Calculations on KRb2Ti3P3Br6 (space group P-62m, No. 189) with DFT-PBEsol yield a calculated band-gap energy of 0.0 eV. Calculations on a (101)-oriented surface of cupric oxide (CuO) (space group P42/mmc, No. 131) (5.1 Å thick) with DFT (r2SCAN) yield a mean density of states in a window of roughly ±0.2 eV centred on EF of 0.572 states/eV per atom. With PBE+D3(BJ), we obtain for scandium incorporated on the tantalum sublattice (ScTa) in TaWSe4 (space group P-6m2, No. 187) (sublattice concentration 1/4) a lattice constant a of 3.389 Å, a lattice constant c of 12.51 Å, a mean distance between the dopant and its 6 nearest neighbours of 2.635 Å and a change in cell volume per atom of 1.284 %. Calculations on In3AlGa2S3Se3 (space group Cm) with PBE+D3(BJ) yield an average interlayer spacing of 8.046 Å.